DFT results

compound & case & theory & remark & shift in the gas-referenced energy maximum of the proposed path relative to the clean surface [eV] \\
\hline
O$_{2}$* → 2 O* on EtCp-precovered Ir(211) (1.6 EtCp/nm²) & 1.82 nm² cell & RPBE//rev-vdW-DF2 & no saddle was found on the path; the clean surface's cell may differ in width & -0.07 \\
the reaction Al(CH3)2Cl* → Al(CH3)2* + Cl* on Al-terminated Al3Ta(110) precovered with 17.9 Ta per nm² & 1.4 nm² cell & optB88-vdW//rev-vdW-DF2 & the same calculation in rev-vdW-DF2 missed its lab check on clean surfaces' barriers; the clean surface was searched harder than the layer; no saddle was found on the path; the clean surface's value is doubtful & -2.26 \\
splitting of surface-bound SiHCl$_{3}$ into adsorbed SiHCl$_{2}$ and one chlorine adatom on the silicon-terminated (112) face of tetragonal MoSi$_{2}$ precovered with 19.4 molybdenum atoms per square nanometer & 1.24 nm² cell & rev-vdW-DF2 & this method missed its lab check on clean surfaces' barriers; no saddle was found on the path; it binds differently on the clean surface; further bonds break past the saddle & -1.06 \\
reaction AlH3(N(CH3)3)* → AlH3* + N(CH3)3* on Al/Sc-terminated Al3Sc(111) precovered with 3.0 (Cp) per nm² & 2.03 nm² cell & optB88-vdW//rev-vdW-DF2 & the same calculation in rev-vdW-DF2 missed its lab check on clean surfaces' barriers; may include a further rebuilding of the surface; no saddle was found on the path; the clean surface's cell may differ in width & 0.15 \\
the reaction Rh(acac)(cod)* → Rh(cod)* + acac* on Rh(211) precovered with 5.6 Al per nm² & 1.78 nm² cell, acac: acetylacetonate, cod: 1,5-cyclooctadiene & optB88-vdW//rev-vdW-DF2 & the same calculation in rev-vdW-DF2 missed its lab check on clean surfaces' barriers; the clean surface was searched harder than the layer; no saddle was found on the path & -0.16 \\